Simulation summary

Crystal  Case  Theory  Remark  Result
solid Ta2Cl10  molecular crystal, space group C2/m, 3 formula units per primitive cell  PBE0-D4//rev-vdW-DF2  the same calculation in rev-vdW-DF2 missed its lab check on differences between like compounds; melting and decomposition are ignored  log₁₀[p_vap(25 °C)/Pa] 2.1; log₁₀[p_vap(75 °C)/Pa] 3.9; log₁₀[p_vap(125 °C)/Pa] 5.3; temperature at which the vapour pressure of the solid reaches 1 Torr 298 K
solid Al(NMe3)H3  hypothetical molecular crystal built by substitution in the Ga analogue's structure, R3m, 1 f.u. in the primitive cell  rev-vdW-DF2  this method missed its lab check on differences between like compounds; melting and decomposition are ignored; this method overstates metal-organics' vapor pressures, on average over tenfold; the crystal has an imaginary mode; this functional's sublimation energies depend on the pseudopotentials  log₁₀[p_vap(0 °C)/Pa] -0.1; log₁₀[p_vap(25 °C)/Pa] 1.0; log₁₀[p_vap(50 °C)/Pa] 1.9; log₁₀[p_vap(100 °C)/Pa] 3.3; temperature at which the vapour pressure of the solid reaches 1 Torr 330 K
solid Sn(C10H18P2) (C10H18P2 has SMILES CC(C)(C)C1=PC(C(C)(C)C)=P1)  molecular solid, C2/c, 2 f.u. per primitive cell  PBE0-D4//rev-vdW-DF2  the same calculation in rev-vdW-DF2 missed its lab check on differences between like compounds; melting and decomposition are ignored; this method overstates metal-organics' vapor pressures, on average over tenfold  log₁₀[p_vap(25 °C)/Pa] -1.5; log₁₀[p_vap(75 °C)/Pa] 1.0; log₁₀[p_vap(125 °C)/Pa] 2.8; log₁₀[p_vap(175 °C)/Pa] 4.2; temperature at which the vapour pressure of the solid reaches 1 Torr 378 K
crystalline Ga2I6  molecular solid, P21/c, 2 f.u. per primitive cell  r2SCAN-D4//rev-vdW-DF2  the same calculation in rev-vdW-DF2 missed its lab check on differences between like compounds; melting and decomposition are ignored  log₁₀[p_vap(25 °C)/Pa] -0.5; log₁₀[p_vap(100 °C)/Pa] 2.6; log₁₀[p_vap(150 °C)/Pa] 4.1; log₁₀[p_vap(200 °C)/Pa] 5.3; temperature at which the vapour pressure of the solid reaches 1 Torr 359 K
solid Ta(NtBu)(NMe2)3  molecular crystal (hypothetical), prototype: Nb analogue, space group: R-3, f.u. per primitive cell: 2, disorder: approximated by an ordered model  rev-vdW-DF2  this method missed its lab check on differences between like compounds; melting and decomposition are ignored; this method overstates metal-organics' vapor pressures, on average over tenfold; this functional's sublimation energies depend on the pseudopotentials  log₁₀[p_vap(25 °C)/Pa] -0.6; log₁₀[p_vap(75 °C)/Pa] 1.9; log₁₀[p_vap(125 °C)/Pa] 3.7; temperature at which the vapour pressure of the solid reaches 1 Torr 354 K
crystalline Ti(NO3)4  molecular solid, P21/c, 4 f.u. per primitive cell  rev-vdW-DF2  this method missed its lab check on differences between like compounds; melting and decomposition are ignored; this functional's sublimation energies depend on the pseudopotentials  log₁₀[p_vap(-50 °C)/Pa] -0.9; log₁₀[p_vap(0 °C)/Pa] 2.1; log₁₀[p_vap(25 °C)/Pa] 3.3; log₁₀[p_vap(50 °C)/Pa] 4.2; temperature at which the vapour pressure of the solid reaches 1 Torr 273 K
solid Ga2(OSiMe3)2Cl4  hypothetical P21/c molecular crystal with 2 formula units in the primitive cell, packing taken from the Al analog  r2SCAN-D4//rev-vdW-DF2  the same calculation in rev-vdW-DF2 missed its lab check on differences between like compounds; melting and decomposition are ignored; this method overstates metal-organics' vapor pressures, on average over tenfold  log₁₀[p_vap(25 °C)/Pa] 1.0; log₁₀[p_vap(75 °C)/Pa] 3.3; log₁₀[p_vap(125 °C)/Pa] 5.1; temperature at which the vapour pressure of the solid reaches 1 Torr 320 K
solid GeF4  molecular crystal, space group I-43m, 1 formula unit per primitive cell  r2SCAN+rVV10//rev-vdW-DF2  the same calculation in rev-vdW-DF2 missed its lab check on differences between like compounds; melting and decomposition are ignored  log₁₀[p_vap(-175 °C)/Pa] -14.1; log₁₀[p_vap(-125 °C)/Pa] -4.8; log₁₀[p_vap(-75 °C)/Pa] -0.3; log₁₀[p_vap(25 °C)/Pa] 4.1; temperature at which the vapour pressure of the solid reaches 1 Torr 242 K
solid In(C9H11F6N2O)(Me)2 (C9H11F6N2O has SMILES CN(C)CCN=C(C=C([O-])C(F)(F)F)C(F)(F)F)  crystalline molecular solid, P21/c, 4 formula units per primitive unit cell, crystallographic disorder removed in the model  PBE0-D4//rev-vdW-DF2  the same calculation in rev-vdW-DF2 missed its lab check on differences between like compounds; melting and decomposition are ignored; this method overstates metal-organics' vapor pressures, on average over tenfold  log₁₀[p_vap(25 °C)/Pa] 1.3; log₁₀[p_vap(50 °C)/Pa] 2.5; log₁₀[p_vap(100 °C)/Pa] 4.5; log₁₀[p_vap(150 °C)/Pa] 5.9; temperature at which the vapour pressure of the solid reaches 1 Torr 315 K
crystalline Mo(C6H6)2  molecular crystal, space group Pa-3, 4 formula units per primitive cell, hypothetical packing copied from the Cr analogue  r2SCAN+rVV10//rev-vdW-DF2  the same calculation in rev-vdW-DF2 missed its lab check on differences between like compounds; melting and decomposition are ignored; the crystal wasn't fully relaxed  log₁₀[p_vap(25 °C)/Pa] -3.4; log₁₀[p_vap(75 °C)/Pa] -0.9; log₁₀[p_vap(125 °C)/Pa] 1.0; log₁₀[p_vap(175 °C)/Pa] 2.4; temperature at which the vapour pressure of the solid reaches 1 Torr 437 K
solid Nb(C9H20N3)(NMe2)4 (C9H20N3 has SMILES CCN=C([N-]C(C)(C)C)N(C)C)  molecular crystal, space group P21/c, 4 formula units per primitive cell, hypothetical packing copied from the Ta analogue  r2SCAN-D4//rev-vdW-DF2  the same calculation in rev-vdW-DF2 missed its lab check on differences between like compounds; melting and decomposition are ignored; this method overstates metal-organics' vapor pressures, on average over tenfold  log₁₀[p_vap(25 °C)/Pa] -2.0; log₁₀[p_vap(125 °C)/Pa] 2.7; log₁₀[p_vap(175 °C)/Pa] 4.2; log₁₀[p_vap(225 °C)/Pa] 5.4; temperature at which the vapour pressure of the solid reaches 1 Torr 383 K
solid In2(C2H6NO)2(Me)4 (C2H6NO has SMILES CN(C)[O-])  hypothetical P21/c molecular crystal with 2 formula units in the primitive cell, packing taken from the Ga analog  PBE0-D4//rev-vdW-DF2  the same calculation in rev-vdW-DF2 missed its lab check on differences between like compounds; melting and decomposition are ignored; this method overstates metal-organics' vapor pressures, on average over tenfold; the real compound may be bridged, and far less volatile  log₁₀[p_vap(25 °C)/Pa] 0.4; log₁₀[p_vap(75 °C)/Pa] 2.8; log₁₀[p_vap(125 °C)/Pa] 4.5; temperature at which the vapour pressure of the solid reaches 1 Torr 333 K